Computed values

According to r²SCAN, mode I cleavage on (0001) in Al3Pd2 (P-3m1, #164) (D513 structure) (remark: this method missed its lab check; leaves out plastic flow and lattice trapping) has an ideal brittle (Griffith) fracture toughness under mode I loading of 0.85 MPa m^0.5.
At the r²SCAN level, mode I cleavage on (111) in cobalt disilicide (Fm-3m, #225) (C1 (fluorite) crystal structure) (remark: this method missed its lab check; leaves out plastic flow and lattice trapping) shows a Griffith fracture toughness K_Ic (min. over crack front orientations) of 0.89 MPa m^0.5 and a maximum Griffith mode-I fracture toughness over crack-front directions of 0.90 MPa m^0.5.
According to r²SCAN, mode I cleavage on (111) in aluminum (Fm-3m, #225) (remark: this method missed its lab check; leaves out plastic flow and lattice trapping) has a Griffith fracture toughness K_Ic (min. over crack front orientations) of 0.487 MPa m^0.5 and a maximum Griffith mode-I fracture toughness over crack-front directions of 0.488 MPa m^0.5.
According to r²SCAN, mode I cleavage on (110) in iron monoaluminide (Pm-3m, #221) (remark: this method missed its lab check; a lower, probably false magnetic state was set aside; leaves out plastic flow and lattice trapping) has a Griffith fracture toughness K_Ic (min. over crack front orientations) of 1.19 MPa m^0.5 and a maximum Griffith mode-I fracture toughness over crack-front directions of 1.30 MPa m^0.5.
According to r²SCAN, mode I cleavage on (100) in molybdenum disilicide (I4/mmm, #139) (C11b-type structure) (remark: this method missed its lab check; leaves out plastic flow and lattice trapping) has a Griffith fracture toughness K_Ic (min. over crack front orientations) of 1.51 MPa m^0.5 and a maximum Griffith mode-I fracture toughness over crack-front directions of 1.54 MPa m^0.5.
According to r²SCAN, cleavage on the (101) plane of In (I4/mmm) (body-centred tetragonal structure) (remark: this method missed its lab check; in r2SCAN the structure is unstable, or nearly so, even before it's strained; leaves out plastic flow and lattice trapping) has a Griffith fracture toughness K_Ic (min. over crack front orientations) of 0.112 MPa m^0.5 and a maximum Griffith mode-I fracture toughness over crack-front directions of 0.136 MPa m^0.5.
At the r²SCAN level, mode I cleavage on (110) in lead telluride (Fm-3m, #225) (remark: this method missed its lab check; leaves out plastic flow and lattice trapping) shows a Griffith fracture toughness K_Ic (min. over crack front orientations) of 0.188 MPa m^0.5 and a maximum Griffith mode-I fracture toughness over crack-front directions of 0.21 MPa m^0.5.
At the r²SCAN level, mode I cleavage on (10-10) in silicon carbide (P6_3mc, #186) (4H structure) (remark: this method missed its lab check; leaves out plastic flow and lattice trapping) shows a Griffith fracture toughness K_Ic (min. over crack front orientations) of 1.75 MPa m^0.5 and a maximum Griffith mode-I fracture toughness over crack-front directions of 1.80 MPa m^0.5.
According to r²SCAN, cleavage on the (310) plane of RuAl (Pm-3m) (remark: this method missed its lab check; r2SCAN probably overstates the clean faces' magnetism; leaves out plastic flow and lattice trapping) has a Griffith fracture toughness K_Ic (min. over crack front orientations) of 1.28 MPa m^0.5 and a maximum Griffith mode-I fracture toughness over crack-front directions of 1.30 MPa m^0.5.
According to r²SCAN, mode I cleavage on (110) in hafnium nitride (Fm-3m, #225) (remark: this method missed its lab check; r2SCAN probably overstates the clean faces' magnetism; leaves out plastic flow and lattice trapping) has a Griffith fracture toughness K_Ic (min. over crack front orientations) of 1.42 MPa m^0.5 and a maximum Griffith mode-I fracture toughness over crack-front directions of 1.51 MPa m^0.5.
According to r²SCAN, mode I cleavage on (111) in carbon (Fd-3m, #227) (remark: this method missed its lab check; leaves out plastic flow and lattice trapping) has an ideal brittle (Griffith) fracture toughness under mode I loading of 3.01 MPa m^0.5.
According to r²SCAN, cleavage on the (10-10) plane of GaN (P63mc) (wurtzite structure) (remark: this method missed its lab check; leaves out plastic flow and lattice trapping) has a Griffith fracture toughness K_Ic (min. over crack front orientations) of 1.06 MPa m^0.5 and a maximum Griffith mode-I fracture toughness over crack-front directions of 1.07 MPa m^0.5.
At the r²SCAN level, cleavage on the (001) plane of HfSi2 (Cmcm) (C49 structure, axes c < a < b) (remark: this method missed its lab check; leaves out plastic flow and lattice trapping) shows a Griffith fracture toughness K_Ic (min. over crack front orientations) of 0.90 MPa m^0.5 and a maximum Griffith mode-I fracture toughness over crack-front directions of 0.93 MPa m^0.5.
According to r²SCAN, mode I cleavage on (111) in zirconium carbide (Fm-3m, #225) (remark: this method missed its lab check; may depend on the slab's thickness; r2SCAN probably overstates the clean faces' magnetism; leaves out plastic flow and lattice trapping) has an ideal brittle (Griffith) fracture toughness under mode I loading of 1.56 MPa m^0.5.
According to r²SCAN, mode I cleavage on (0001) in lanthanum oxide (P-3m1, #164) (A-type structure) (remark: this method missed its lab check; leaves out plastic flow and lattice trapping) has a Griffith fracture toughness K_Ic (min. over crack front orientations) of 0.428 MPa m^0.5 and a maximum Griffith mode-I fracture toughness over crack-front directions of 0.446 MPa m^0.5.
According to r²SCAN, mode I cleavage on (111) in zinc sulfide (F-43m, #216) (remark: this method missed its lab check; may depend on the slab's thickness; leaves out plastic flow and lattice trapping) has a Griffith fracture toughness K_Ic (min. over crack front orientations) of 0.405 MPa m^0.5 and a maximum Griffith mode-I fracture toughness over crack-front directions of 0.411 MPa m^0.5.
At the r²SCAN level, mode I cleavage on (111) in iridium (Fm-3m, #225) (remark: this method missed its lab check; leaves out plastic flow and lattice trapping) shows an ideal brittle (Griffith) fracture toughness under mode I loading of 1.80 MPa m^0.5.